First-principles data

MoRuP (space group P-62m), on the lattice of ZrRuP
functional: r²SCAN
electronic density of states near the Fermi level (within about 0.2 eV): 0.941 states/eV per atom